First-principles data

formula & case & functional & remark & binding energy referenced to interstitial fluorine 8.7 Å inside the silicon (positive when bound, Fermi level at the silicon valence band edge) [eV] & Eb (relative to F_i at 8.7 Å depth in Si, EF = EV + Eg/2 of Si, positive if bound) [eV] & energy cost of moving the bound F to an interstitial site 8.7 Å into the Si when the Fermi level lies at the Si conduction band minimum (CBM) [eV] \\
\hline
regular Si-Si bond with added F near the interface of nitrided SiO2 on Si(001) & in the silicon, 1.2 Å away from interface 1 & HSE06 & one site in one model; not checked against measurements & 1.54 & 1.54 & 1.46 \\